When La$_4$NiIn$_3$ [Pmm2, #25] is calculated with PET-OMat-S (machine-learned potential) (remark: without LO-TO splitting), the highest zone-center phonon is 156 cm⁻¹.
We ran optPBE-vdW on Tl$_2$SBr$_5$Cl [I4mm, #107] and found that its formation energy is -0.7 eV per atom.
We ran OFR2 on AgAuCuVTe$_4$ [P222, #16] and found that its calculated band gap is 0.5 eV.
We ran DFT (PBEsol) on CaZrCu$_2$ [P4/mmm, #123] and found that its volume is 19 Å³ per atom.
We ran DFT (PBEsol) on Zn$_4$Sn$_3$GeN$_8$ [P1, #1] (at 5 GPa) (remark: without LO-TO splitting) and found that its highest zone-center phonon is 712 cm⁻¹.
When SbInF$_6$ [R-3, #148] is calculated with r2SCAN meta-GGA, the lowest optical phonon at the zone centre (negative if imaginary) is 86.54 cm⁻¹.
When Cu3Au-type Pt$_3$Sn (+1% biaxial strain in the (001) plane) is calculated with rev-vdW-DF2 (remark: without LO-TO splitting), the highest zone-center phonon is 167 cm⁻¹.
As measured, YPt (phase not stated) has a formation enthalpy of -208 kJ/mol (298 K, high temperature calorimetry). We ran r2SCAN meta-GGA on YPt [P6$_3$/mmc, #194] and found that its formation energy is -1.3 eV per atom.
We ran HSE06+D3(BJ) on AgAsCO [P2$_1$/m, #11] and found that its lowest optical phonon at the zone centre (negative if imaginary) is 27.64 cm⁻¹.
When Ti6CN5 [P-3m1] is calculated with HSE06 hybrid DFT, the density of states within about 0.4 eV of the Fermi level is 0.297 states/eV per atom.
When SrCa$_2$PbTe$_2$Se$_2$ [P2/m, #10] is calculated with HSE06 hybrid DFT (remark: doubtful: it includes the strain energy of another functional's geometry), the energy of mixing from SrCa2PbTe4 and SrCa2PbSe4 in the P2/m structure is 52.45 meV/atom.
We ran DFT (PBEsol) on Sr4AsP11 [P1] (remark: doubtful) and found that its mean electronic relative permittivity is 11.49 and its long-wavelength refractive index (mean over directions) is 3.390.
Experiment gives Al0.5In0.5N (alloy, wurtzite, P63mc) an optical gap of 2.56 eV (film, sputtered on sapphire, degenerate n-type 10^20-10^21 cm-3, Burstein-Moss shifted). We ran DFT-LDA on AlInN$_2$ [P-4m2, #115] and found that its calculated band gap is 1.3 eV.
We ran GLLB-SC on AlGa$_3$P$_4$ [P3m1, #156] (+3.6% shear strain between [0001] and [1-100]) and found that its calculated band gap is 2.2 eV.
When Sr$_3$TiAl$_2$O$_9$ [P-3m1, #164] (-0.5% biaxial strain in the (0001) plane) is calculated with DFT (PBEsol), the volume is 11 Å³ per atom.
When MoCuAl [P4/nmm, #129] is calculated with WC, the density of states within about 0.2 eV of the Fermi level is 0.403 states/eV per atom.